1. Hf<sub>2</sub>CN (P-3m1): DFT-PBE density of states within about 0.4 eV of the Fermi level 0.295 states/eV per atom